DFT results

Formula	System	Theory	Average Al–C bond length [Å]	Shortest intermolecular C···H distance [Å]	Shortest intermolecular hydrogen–hydrogen contact distance [Å]	Shortest intermolecular carbon–carbon contact distance [Å]
solid Al(C5Me5)2H	molecular crystal, space group Pbca, 8 formula units per primitive cell	rev-vdW-DF2	2.229	2.64	2.08	3.53